Calculated properties

Crystal  Symmetry  Method  Phonon-limited resistivity at 300 K [μΩ cm]
tetragonal AlAg2Au2  I4/mmm  r2SCAN  6.3
tetragonal Zn3MgSr  I-4m2  PBEsol  13.1